DFT results

[PBE] t-ZrO2, substitutional vanadium on the zirconium site, 1 out of 8: total magnetic moment per cell = 1 Bohr magnetons, largest atomic spin magnetic moment = 0.935 Bohr magnetons
[PBEsol] InAs in P3m1, O substituting for As, 1 in 18 (remark: doubtful): total magnetic moment per cell = 0.243 Bohr magnetons, largest atomic spin magnetic moment = 0.013 Bohr magnetons
[r2SCAN] Zn4Hg2Se5Te in P3m1, Tl_Hg (next to 4 Se), 25% Tl doping (remark: doubtful: the moment doesn't fit the electron count, so bands are partly filled on this k-mesh): total magnetic moment per cell = 0.838 Bohr magnetons, largest atomic spin magnetic moment = 0.201 Bohr magnetons
[rev-vdW-DF2] alpha-PbO in P4/nmm, neutral Li interstitial, 32-atom cell (remark: doubtful: the moment doesn't fit the electron count, so bands are partly filled on this k-mesh): total magnetic moment per cell = 0.831 Bohr magnetons, largest atomic spin magnetic moment = 0.039 Bohr magnetons
[PBEsol] bromellite (BeO), Li_Be, 12.5% Li doping, +2.4% biaxial strain in the (0001) plane: total magnetic moment per cell = 1 Bohr magnetons, largest atomic spin magnetic moment = 0.149 Bohr magnetons
[LDA] LiH2N in C2, neutral V_Li (14-fold site), supercell of 32 atoms: total magnetic moment per cell = 1 Bohr magnetons, largest atomic spin magnetic moment = 0.096 Bohr magnetons
[PBE] LiSbSn2O6 in R3, neutral Li_Sn (site 1 of 2), supercell of 30 atoms (remark: doubtful): total magnetic moment per cell = 0.125 Bohr magnetons, largest atomic spin magnetic moment = 0.031 Bohr magnetons
[PBEsol] magnesium zinc oxide (Mg2ZnO3) in P-3m1, Au_Zn, 1 out of 4: total magnetic moment per cell = 0.999 Bohr magnetons, largest atomic spin magnetic moment = 0.489 Bohr magnetons
[PBE] rhombohedral Sn2K2O3 in R-3m, Bi_Sn, 1 out of 8 (remark: doubtful): total magnetic moment per cell = 0.951 Bohr magnetons
[PBE+D3(BJ)] ordered ZnS0.5Se0.5 in P63mc, Ga_Zn (next to 1 S and 3 Se), 1 out of 16 (remark: doubtful: the moment doesn't fit the electron count, so bands are partly filled on this k-mesh): total magnetic moment per cell = 0.646 Bohr magnetons, largest atomic spin magnetic moment = 0.261 Bohr magnetons
[PBEsol] hexagonal LiI, S_I, 1 out of 18: total magnetic moment per cell = 1 Bohr magnetons, largest atomic spin magnetic moment = 0.346 Bohr magnetons
[r2SCAN] bismuth aluminum oxide (Bi2Al4O9) in Pbam, neutral V_Bi, supercell of 30 atoms: total magnetic moment per cell = 1 Bohr magnetons, largest atomic spin magnetic moment = 0.487 Bohr magnetons
[r2SCAN] magnesium cadmium mercury telluride (MgCdHgTe3) in P3m1, Sb_Te (next to 4 Mg), 1 out of 24 (remark: doubtful: the moment doesn't fit the electron count, so bands are partly filled on this k-mesh): total magnetic moment per cell = 0.585 Bohr magnetons, largest atomic spin magnetic moment = 0.156 Bohr magnetons
[r2SCAN] indium gallium aluminum nitride (InGaAl4N6) in Cm, C_N (site 1 of 6), 1 out of 24: total magnetic moment per cell = 1 Bohr magnetons, largest atomic spin magnetic moment = 0.380 Bohr magnetons
[PBEsol] indium gallium arsenide (InGa2As3) in P3m1, neutral V_As (next to 1 Ga and 3 In), supercell of 24 atoms (remark: doubtful: the moment doesn't fit the electron count, so bands are partly filled on this k-mesh): total magnetic moment per cell = 0.657 Bohr magnetons, largest atomic spin magnetic moment = 0.063 Bohr magnetons
[LDA] ordered AlIn0.5Ga0.5O3 in P-3m1, Cl_O (next to 1 Al and 3 Ga), 16.7% Cl doping (remark: doubtful): total magnetic moment per cell = 0.370 Bohr magnetons, largest atomic spin magnetic moment = 0.149 Bohr magnetons